DFT results

[PET-OMat-S (machine-learned potential)] zinc-blende CdS (#216): bulk modulus B = 53 GPa; vs measured: CdS (P63mc): bulk modulus 59 GPa
[r2SCAN] MgAl5(010) slab (#12), 4.4 Å thick film: E_vac − E_F = 4.07 eV
[PBEsol] Ga3Al2P5(11-20) slab (#160), 5.8 Å thick film: electron affinity = 5.08 eV
[PBEsol] PbSnO2 (R3m), (11-20) surface, 5.7 Å film (remark: doubtful: it includes the strain energy of another functional's geometry): surface energy γ = 0.18 J/m^2
[PBE+D3(BJ)] CdCl2 (#166), ultrathin sheet, 5-layer stack: electron affinity = 4.38 eV
[PBE] InTe (#225): density of states within about 0.4 eV of the Fermi energy = 0.464 states/eV per atom
[LDA] Co2PBr (P-6m2), (11-20) surface, 8.0 Å film: density of states within about 0.2 eV of the Fermi energy = 0.727 states/eV per atom
[r2SCAN] tetragonal LaVO4(110) slab, 10.5 Å thick film: surface energy γ = 0.76 J/m^2
[PBE] hexagonal close-packed Zn(0001) slab, 11.6 Å thick film: density of states within about 0.2 eV of the Fermi energy = 0.189 states/eV per atom
[PET-MAD-S 1.6 (machine-learned potential)] L10 PdAu (P4/mmm): bulk modulus B = 142 GPa
[PET-OMAD-S (machine-learned potential)] Ti4Nb3Al9 (#123), V_Nb⁰ (site 2 of 2), 32-atom supercell, elemental reference states: formation enthalpy = 1.73 eV
[PBEsol] NbW2CN2 (#187), Cl_N, site fraction 1/8: length of lattice vector a = 2.923 Å, lattice constant c = 8.666 Å, average distance from the dopant site to its 6 nearest neighbors = 2.328 Å, atomic volume change ΔΩ/Ω_0 = 3.492 %
[PET-OMat-S (machine-learned potential)] K2NaCl3 (P-3m1), Cd substituting for Na, 1 in 4: substitution energy = 3.00 eV
[HSE06@PBE] ZrGeO4 (I41/a), (001) surface, 5.3 Å film: computed smallest direct gap = 5.793 eV
[r2SCAN] Mg5Se2Te3 (#12): mean atomic volume = 24.0 Å³ per atom
[PBEsol] La4Pt4Bi3Sb (P-43m): computed bandgap = 0.00 eV
[PET-OMAD-S (machine-learned potential)] In2GaTe2Se (#156) (remark: without LO-TO splitting): highest optical phonon frequency at Γ = 126 cm⁻¹
[r²SCAN+rVV10] Fe3Co2Ni(11-20) slab (#164), 8.0 Å thick film: net magnetization = 2.24 μB per atom
[PBE] hexagonal WC (P-6m2): density of states within about 0.4 eV of the Fermi energy = 0.152 states/eV per atom
[LDA] thortveitite-type In2Ge2O7(110) slab (#12), 5.3 Å thick film: computed bandgap = 1.34 eV; vs measured: bulk In2Ge2O7 (C2/m): band gap 4.43 eV
[PET-OMAD-S (machine-learned potential)] W4Ge3Si5 (#8), Si_Ge⁰ (site 1 of 3), 36-atom supercell, elemental reference states: formation enthalpy = -0.65 eV
[MACE-MPA-0+D3(BJ) (machine-learned potential)] Hf2GeSiO8 (#82): formation enthalpy = -3.12 eV per atom
[PBE+D3(BJ)] As2Si3O9 (#176), ultrathin sheet, 1 monolayer: E_vac − E_VBM = 6.80 eV
[PW91] Mg2PdAg (#65), Cd_Ag, +1.2% (110) epitaxial strain, dopant fraction 1/8 (remark: doubtful: it includes the strain energy of another functional's geometry): substitution energy = 0.17 eV